We ran TASK on 3R-NbS<sub>2</sub> (+1% uniaxial strain along [11-20]) and found that its calculated bandgap energy is 0.00 eV. In the lab, unstrained NbS2 (2H, P63/mmc) shows a band gap of 0 eV (a metal, no gap).
When a sheet of CdSnSeTe (-1% biaxial strain in its plane) is calculated with GGA-PBEsol (remark: doubtful), the ionisation energy is 4.57 eV.
When LaMoAl<sub>4</sub> (Pmma) (on the lattice of LaFeAl4) is calculated with r²SCAN, the DOS within ~0.4 eV of E<sub>F</sub> is 0.480 states/eV per atom, the spin polarisation near the Fermi level is 11.06 % and the largest atomic spin magnetic moment is 0.702 μB.
When alpha-Ti (P6<sub>3</sub>/mmc) (+6.75% shear strain between [0001] and [11-20]) is calculated with GGA-PBEsol (remark: doubtful: the average over energy may be far from the value at the Fermi level itself, and can even change the other way), the DOS within ~0.2 eV of E<sub>F</sub> is 1.161 states/eV per atom.
We ran OFR2 on MgCo<sub>4</sub>Ga<sub>3</sub> (R-3m) (remark: doubtful: it includes the strain energy of another functional's geometry) and found that its formation enthalpy is -0.22 eV/atom.
When MgMn<sub>2</sub>Sn<sub>2</sub>O<sub>5</sub> (Cm) is calculated with GGA-PBEsol (remark: not the ground state), the largest atomic spin magnetic moment is 3.929 μB.
We ran GGA-PBEsol on Sr2Ca3Ni2 (C2/m) (on the lattice of Sr2Ca3Pt2) and found that its θ<sub>D</sub>^el is 219.2 K.
We ran DFT-LDA on C<sub>10</sub>H<sub>8</sub>N<sub>2</sub>S<sub>2</sub> (P2<sub>1</sub>/c) and found that its calculated direct gap E<sub>g</sub>,dir is 3.015 eV.